Simulation summary

GdAu3In3 [Pmmn] by PBE+U -> cell length a 4.564 Å, unit cell dimension b 7.525 Å, lattice constant c 9.495 Å
ordered SnS1.5Se0.5, 2D form by r2SCAN meta-GGA (remark: doubtful) -> ionisation energy 6.54 eV